First-principles data

[PBE] SnGeO4 (space group I-4) (remark: doubtful): hole mass (harmonic mean over directions) = 4.165 m_e
[PBE] dyscrasite (Ag3Sb) (space group #25): density of states within about 0.2 eV of the Fermi level = 0.276 states/eV per atom